an N dangling bond (backed by three Ga) near the interface of Al2O3 on GaN(0001), 1.1 Å into the GaN from interface 2, the N face, (000-1), of GaN against Al2O3, total charge +1, reaction: among the atoms of N-H + H on an anion, a step that breaks N-H and O-H and forms N-H, Al-O and O-H
functional: HISS
remark: one path at one site in one model; not checked against measurements
EFS relative to isolated DB⁰ + H2(g) + h⁺ at the GaN VBM: -5.28 eV

N dangling bond (backed by three Ga) near the interface of Si3N4 on the polar faces of GaN, 0.8 Å into the GaN from interface 2, the N face, (000-1), of GaN against Si3N4, total charge +1, reaction: N-H + H on an anion → bare N + H2
functional: hybrid DFT (HSE06)
remark: one path at one site in one model; the end is hardly a minimum; a lower spin state wasn't relaxed; not checked against measurements
EFS relative to isolated DB⁰ + H2(g) + h⁺ at the GaN VBM: -0.08 eV